When MoCl5 adsorbed on a full inhibitor layer of (dimethylamino)trimethylsilane (bound by SiMe3(NMe2) → SiC5H14N* + ½ H2; 2.0 per nm²) on clean Cu(100) (1.01 nm² supercell) is calculated with rev-vdW-DF2//r2SCAN+rVV10 (remark: not checked against measurements; the adsorbed precursor is ionized, so this holds only at about one per cell), the energy of molecular adsorption, with negative values meaning bound is -1.45 eV.

When the reaction ZrCp(NMe2)3 → Zr(NMe2)3* + C5H5* (ZrCp(NMe2)3 = (cyclopentadienyl)tris(dimethylamido)zirconium) on pristine TiN(100) (1.16 nm² supercell) is calculated with optB88-vdW//r2SCAN+rVV10 (remark: not checked against measurements), the ΔE, separated reactants → adsorbed products is -2.10 eV.

When the reaction C3H9Si* → CH3* + C2H6Si* at a full inhibitor layer of (dimethylamino)trimethylsilane (bound by SiMe3(NMe2) → SiC3H9* + C2H6N*; 1.2 per nm²) on tungsten (110) surface with an ordered (2×1) oxygen adlayer in three-fold hollows at half-monolayer coverage (1.70 nm² supercell) is calculated with optB88-vdW//r2SCAN+rVV10 (remark: r2SCAN+rVV10 missed its lab check on layers' densities and losses), the activation barrier is 1.88 eV.

We ran HSE06-D3(BJ)//r2SCAN+rVV10 on the reaction O-H* + HfCl4 → O-HfCl3* + HCl at a full inhibitor layer of 1-hexyne (bound by BuCCH + OH* → C6H9* + H2O; 5.0 per nm²), less one molecule per cell, on a-HfO2 (6.7 OH/nm²) (1.19 nm² supercell) (remark: not checked against measurements; from a constrained structure, not a true saddle; one patch of a glass that a learned potential made; the true top may be higher) and found that its transition-state energy relative to the separated reactants is -0.50 eV, its barrier height measured from the adsorbed state is 0.20 eV and its inhibitor-induced shift in transition-state energy (inhibited minus uninhibited surface, each at its best site) is 1.27 eV.